Simulation summary

Within DFT-r2SCAN, tetragonal MnMoTaV (#131) (remark: doubtful: a missing or small moment may come from starting with too little spin, or none) is found to have a DOS within ~0.2 eV of E$_{F}$ of 0.684 states/eV per atom.
Within DFT-PBEsol, Sr4Hf3O10 (I4/mmm) (-0.5% biaxial strain in the (110) plane) is found to have a volume of 14 Å3/atom.
Within HSE06+D3(BJ), monoclinic CuFS (#12) is found to have a calculated electronic band gap of 0.0 eV.
trigonal AlCuF$_{6}$Rb (#149) was studied in rSCAN (remark: doubtful: it includes the strain energy of another functional's geometry), where its formation energy from the elements equals -3.0 eV/atom.
Within Stillinger-Weber (force field), orthorhombic Cd$_{6}$SSe$_{2}$Te$_{3}$ (#25) is found to have a volume of 30 Å3/atom.
hexagonal Mg$_{3}$S$_{2}$Te (#186) was studied in ωB97X, where its calculated lowest direct bandgap equals 6.735 eV.
Within PET-OMat-S (machine-learned potential), La2Zn5Ga3 (P-4m2) is found to have an incompressibility of 68 GPa.
Ti8Ru3Pd (P4/mmm) was studied in DFT-PBEsol, where its C$_{33}$ equals 244.8 GPa, its C$_{44}$ equals 86.96 GPa, its Voigt-Reuss-Hill Poisson ratio ν$_{VRH}$ equals 0.290, its polycrystalline longitudinal elastic wave velocity v$_{l}$ equals 6.221 km s⁻¹, its transverse elastic wave velocity in the polycrystal equals 3.385 km s⁻¹ and its Θ$_{D}$ (elastic) equals 456.4 K.